Computed values

According to optB88-vdW//rev-vdW-DF2, Sc(MeCp)3 adsorbed on Al/Sc-terminated Al3Sc(111) precovered with 15.3 Al per nm² (2.03 nm² cell) (remark: the same calculation in rev-vdW-DF2 missed its lab check on clean surfaces; the surface itself rearranges) has a ΔE<sub>ads</sub> (negative for stable adsorption) of -1.69 eV and a change in adsorbate binding energy from the clean surface (positive = weakened, negative = strengthened) of 0.02 eV.

At the HSE06-D3//r2SCAN+rVV10 level, Hf(NMe2)4 adsorbed on diamond(111), with one H on each top C atom (coverage 1.14 per nm², intact) (remark: not checked against measurements) shows a binding energy to the surface (negative if bound) of -0.80 eV.